DFT results

Within r2SCAN on HSE06 geometries, Cd incorporated on the Si sublattice (Cd_Si) in 4H-SiC (4H polytype, charge 0, spin 1, on the hexagonal site of Si, about Cs symmetry, nucleus: Si with 4 C at 1.84 to 1.89 Å, 1.84 Å from the atom with the most spin, mean of 2 alike) is found to have a net spin on the atom (in its Voronoi cell) of 0.003 electrons.
An Y–Y defect pair (Y_Hf–Y_Hf) in HfO₂ (Pca2₁, orthorhombic) (charge -1, spin 1/2, about C1 symmetry, nucleus: Hf with 7 O at 2.05 to 2.21 Å, 2.15 Å from the atom with the most spin) was studied in PBEsol on HSE06 geometries (remark: this charge is never the stable one; the electron may be partly the host's own), where its net spin on the atom (in its Voronoi cell) equals -0.011 electrons.